r²SCAN run on ScTiZr6 (P-6m2) finished: electronic density of states near the Fermi level (within about 0.2 eV) = 0.716 states/eV per atom
OFR2 run on InAl3As2P2 (P3m1) finished: effective mass of electrons = 0.37 m_0
TASK run on V3Co (Pm-3n), -1% uniaxial strain along [001] finished: electronic density of states near the Fermi level (within about 0.2 eV) = 0.593 states/eV per atom
r²SCAN+D3(BJ)-ATM+SOC run on Pt3In (I4/mmm) finished: electronic density of states near the Fermi level (within about 0.2 eV) = 0.774 states/eV per atom, avg. Fermi velocity v_F = 3.279 10⁵ m/s
GGA-PBEsol run on Zn7Cu (Fmmm) finished: average volume per atom = 13.6 Å3/atom
BEEF-vdW run on V4CrMn3 (P4/mmm) (remark: doubtful: it includes the strain energy of another functional's geometry) finished: heat of formation = -0.24 eV per atom
DFT-LDA run on RhCu2Al4 (Cmmm) finished: average volume per atom = 13.9 Å3/atom
MACE-MPA-0 (machine-learned potential) run on Ru2PtCu4Al3 (P3m1) finished: lowest q = 0 optical phonon frequency ν_opt (minus sign if imaginary) = 55.52 cm⁻¹
r²SCAN+D3(BJ) run on ordered Hf0.25Zr0.75S0.25Te1.75 (P3m1) finished: electronic density of states near the Fermi level (within about 0.4 eV) = 0.252 states/eV per atom
RPA@r²SCAN run on CuGa2AlO5 (P3m1) finished: heat of formation = -1.93 eV per atom
HISS run on HfTiNbSn (P4mm), -0.8% biaxial strain parallel to (001) finished: calculated energy gap = 0.00 eV
PET-OMAD-S (machine-learned potential) run on Hg2CaGe (Fm-3m) finished: heat of formation = -0.32 eV per atom
rev-vdW-DF2 run on Re3Ge (Pm-3n) (remark: without LO-TO splitting) finished: maximum zone-center phonon frequency (no LO-TO splitting) = 210 cm⁻¹
r²SCAN+D3(BJ) run on C3H6N8 (P-1), at 2 GPa finished: calculated minimum vertical band gap = 4.312 eV
PET-OMat-S (machine-learned potential) run on tungsten, -2.25% [111] uniaxial strain, lateral dimensions fixed finished: energy difference ΔE with respect to the unstrained lattice = 13.01 meV/atom, σ_uniaxial (tensile > 0) = -11.93 GPa
r²SCAN run on Nb4ReMo (Cmmm) finished: heat of formation = -0.22 eV per atom